Calculated properties

Calculations on InLa<sub>2</sub>Si [P4/mmm] (cell parameters taken from La<sub>2</sub>InGa) with DFT-r2SCAN yield a resistivity times mean free path, ρλ (along c) of 19.72 10⁻¹⁶ Ω m².
With DFT-PBEsol, we obtain for Mg2Ga [P4/nmm] (on the lattice of Mg2Si) a resistivity times mean free path, ρλ (along c) of 15.82 10⁻¹⁶ Ω m².
With DFT-r2SCAN, we obtain for ScY<sub>4</sub> [I4/m] (cell parameters taken from La<sub>4</sub>Sc) a resistivity times mean free path, ρλ (along c) of 11.28 10⁻¹⁶ Ω m².
With DFT-PBEsol, we obtain for Cu<sub>5</sub>Rh [P4/mmm] (cell parameters taken from AuCu<sub>5</sub>) a resistivity times mean free path, ρλ (along c) of 14.54 10⁻¹⁶ Ω m².
Calculations on Mg2AuIn [P4/mmm] with DFT-r2SCAN yield a resistivity times mean free path, ρλ (along c) of 7.822 10⁻¹⁶ Ω m².
With DFT-PBEsol, we obtain for Al<sub>2</sub>RhPt<sub>2</sub>Ru [P-4m2] a resistivity times mean free path, ρλ (along c) of 18.33 10⁻¹⁶ Ω m².
With DFT-PBEsol, we obtain for AlRu<sub>3</sub>Ti<sub>2</sub> [P4/mmm] a resistivity times mean free path, ρλ (along c) of 9.321 10⁻¹⁶ Ω m².
With DFT-r2SCAN, we obtain for La<sub>2</sub>Cu<sub>2</sub>GeZn [P-6m2] a resistivity times mean free path, ρλ (along c) of 17.19 10⁻¹⁶ Ω m².
Calculations on In<sub>2</sub>ZnLaAl [I-4m2] (cell parameters taken from MgLaZnIn<sub>2</sub>) with DFT-PBEsol yield a resistivity times mean free path, ρλ (along c) of 16.85 10⁻¹⁶ Ω m².
Calculations on ZnAgZr<sub>4</sub> [P4/mmm] (cell parameters taken from Ti<sub>4</sub>AgZn) with DFT-r2SCAN yield a resistivity times mean free path, ρλ (along c) of 15.19 10⁻¹⁶ Ω m².
With DFT-r2SCAN, we obtain for RuSrP [P4/nmm] a resistivity times mean free path, ρλ (along c) of 53.98 10⁻¹⁶ Ω m².
Calculations on W<sub>2</sub>V<sub>2</sub>CN [I-4m2] (cell parameters taken from Ti<sub>2</sub>W<sub>2</sub>CN) with DFT-PBEsol yield a resistivity times mean free path, ρλ (along c) of 11.77 10⁻¹⁶ Ω m².
With DFT-r2SCAN, we obtain for Ag<sub>3</sub>Te<sub>2</sub> [P4mm] a resistivity times mean free path, ρλ (along c) of 31.69 10⁻¹⁶ Ω m².
With DFT-r2SCAN, we obtain for IrCa<sub>2</sub>B [R3m] a resistivity times mean free path, ρλ (along c) of 36.06 10⁻¹⁶ Ω m².
With DFT-r2SCAN, we obtain for Sr3InO [Pm-3m] (-1% biaxial strain in the (001) plane) a resistivity times mean free path, ρλ (along c) of 26.70 10⁻¹⁶ Ω m², an energy relative to the unstrained cell of 0.518 meV/atom and a mean in-plane stress, positive in tension of -0.381 GPa.
Calculations on Al<sub>2</sub>Au<sub>2</sub>CaSr [P-3m1] (cell parameters taken from SrCaAu<sub>2</sub>Ga<sub>2</sub>) with DFT-r2SCAN yield a resistivity times mean free path, ρλ (along c) of 28.58 10⁻¹⁶ Ω m².